Computed values

| crystal | case | theory | remark | result |
|---|---|---|---|---|
| one additional F atom incorporated in an amorphous Ti37Al27C36 matrix | in one cell, at the most stable site, with nearby atoms Al 1.90, Ti 2.14, Ti 2.38 Å away, without zero-point energy | DFT-r2SCAN | not checked against measurements; a site's energy may be too low, if the glass itself settled; a cell of the glass isn't fully settled; a most stable site has a host atom moved to another place, and a lower one may have been missed; a learned potential made the glass | solution energy per atom at the most stable site relative to F2 gas -4.37 eV |
| one additional C atom incorporated in an amorphous Ta2N matrix | one supercell, lowest-energy site, neighbors Ta 2.15, Ta 2.16, Ta 2.18, Ta 2.22, Ta 2.25, Ta 2.30 Å, no zero-point energy | DFT-r2SCAN | not checked against measurements; a most stable site has a host atom moved to another place, and a lower one may have been missed; a learned potential made the glass | ΔE_sol per atom at the most stable site, referenced to diamond -1.83 eV |
| an extra N atom in amorphous Ta50Si20N30 | in one cell, at the most stable site, with nearby atoms Ta 1.95, Ta 2.08, Ta 2.16, Ta 2.17 Å away, without zero-point energy | RPBE on rescaled r2SCAN geometries | not checked against measurements; the glass itself settled at a site, which makes this unsure; a learned potential made the glass | solution energy per atom at the most stable site relative to N2 gas -1.06 eV |
| an extra N atom in amorphous TiN | in one cell, at the most stable site, with nearby atoms Ti 1.89, Ti 1.96, Ti 1.98, Ti 1.98 Å away, without zero-point energy | DFT-r2SCAN | not checked against measurements; a learned potential made the glass | solution energy per atom at the most stable site relative to N2 gas -2.35 eV |
| an extra Cl atom in amorphous Ru37Ta37N26 | in one cell, at the most stable site, with nearby atoms Ru 2.43, Ta 2.49, Ta 2.52, Ta 2.86, Ta 3.05, Ta 3.11 Å away, without zero-point energy | DFT-r2SCAN | not checked against measurements; a site's energy may be too low, if the glass itself settled; a most stable site has a host atom moved to another place, and a lower one may have been missed; a learned potential made the glass | solution energy per atom at the most stable site relative to Cl2 gas -0.01 eV |
| an extra B atom in amorphous WN | in one cell, at the most stable site, with nearby atoms N 1.45, N 1.47, W 2.34, W 2.35, W 2.35, W 2.68, W 2.71 Å away, without zero-point energy | DFT-r2SCAN | not checked against measurements; a most stable site has a host atom moved to another place, and a lower one may have been missed; a learned potential made the glass | solution energy per solute atom at the energetically preferred site, with respect to α-rhombohedral boron -1.61 eV |
| one additional O atom incorporated in an amorphous W64B20N16 matrix | averaged over supercells, no ZPE correction | RPBE on rescaled r2SCAN geometries | not checked against measurements; a most stable site has a host atom moved to another place, and a lower one may have been missed; a learned potential made the glass | E_sol (most stable site, per atom, vs. triplet O2 gas) -2.09 eV |
| an extra F atom in amorphous Ta50N32O18 | in one cell, at the most stable site, with nearby atoms Ta 2.09, Ta 2.12, Ta 2.23, O 2.40 Å away, without zero-point energy | PBEsol on rescaled r2SCAN geometries | not checked against measurements; a learned potential made the glass | solution energy per atom at the most stable site relative to F2 gas -3.74 eV |
| one additional Ar atom incorporated in an amorphous Ta2N matrix | in one cell, at the most stable site, with nearby atoms Ta 2.55, N 2.60, Ta 2.64, N 2.65, Ta 2.69, N 2.73, N 2.80, Ta 3.01, Ta 3.05, Ta 3.20 Å away, without zero-point energy | DFT-r2SCAN | not checked against measurements; a most stable site has a host atom moved to another place, and a lower one may have been missed; a learned potential made the glass | solution energy at the most stable site per atom, relative to Ar gas 3.92 eV |
| one additional Cl atom incorporated in an amorphous Mo2C matrix | one cell, deepest site, nearby atoms: Mo (2.34, 2.38, 2.38, 2.45, 2.95 Å), ZPE omitted | PBEsol on rescaled r2SCAN geometries | not checked against measurements; the glass itself settled at a site, which makes this unsure; a site's energy may be too low, if the glass itself settled; a most stable site has a host atom moved to another place, and a lower one may have been missed; a learned potential made the glass | solution energy per atom at the most stable site relative to Cl2 gas 0.78 eV |
| one additional Ar atom incorporated in an amorphous TiN matrix | in one cell, at the most stable site, with nearby atoms Ti 2.68, Ti 2.71, N 2.76, N 2.77, Ti 2.82, Ti 2.89, N 2.93, N 2.94, N 3.06, N 3.07, Ti 3.23, Ti 3.36, Ti 3.37 Å away, without zero-point energy | PBEsol on rescaled r2SCAN geometries | not checked against measurements; a site's energy may be too low, if the glass itself settled; a most stable site has a host atom moved to another place, and a lower one may have been missed; a learned potential made the glass | solution energy at the most stable site per atom, relative to Ar gas 2.49 eV |
| an extra O atom in amorphous Ru50Ti50 | in one cell, at the most stable site, with nearby atoms Ti 1.92, Ti 1.98, Ti 2.06, Ti 2.09 Å away, without zero-point energy | PBEsol on rescaled r2SCAN geometries | not checked against measurements; a learned potential made the glass | E_sol (most stable site, per atom, vs. triplet O2 gas) -4.04 eV |
| an extra F atom in amorphous Al60Ti40 | in one cell, at the most stable site, with nearby atoms Ti 2.05, Ti 2.05, Ti 2.08, Ti 2.12 Å away, without zero-point energy | RPBE on rescaled r2SCAN geometries | not checked against measurements; a learned potential made the glass | solution energy per atom at the most stable site relative to F2 gas -3.03 eV |
| an extra N atom in amorphous Al60Ti40 | mean over cells, without zero-point energy | RPBE on rescaled r2SCAN geometries | not checked against measurements; a learned potential made the glass | solution energy per atom at the most stable site relative to N2 gas -2.31 eV |
| one additional N atom incorporated in an amorphous Mo2C matrix | one supercell, lowest-energy site, neighbors Mo 2.11, Mo 2.12, Mo 2.16, Mo 2.20, Mo 2.26, Mo 2.35 Å, no zero-point energy | RPBE on rescaled r2SCAN geometries | not checked against measurements; a most stable site has a host atom moved to another place, and a lower one may have been missed; a learned potential made the glass | solution energy per atom at the most stable site relative to N2 gas -0.51 eV |
| one additional F atom incorporated in an amorphous Ru70Ta30 matrix | in one cell, at the most stable site, with nearby atoms Ta 2.16, Ta 2.20, Ta 2.24, Ru 2.29 Å away, without zero-point energy | PBEsol on rescaled r2SCAN geometries | not checked against measurements; the glass itself settled at a site, which makes this unsure; a most stable site has a host atom moved to another place, and a lower one may have been missed; a learned potential made the glass | solution energy per atom at the most stable site relative to F2 gas -1.27 eV |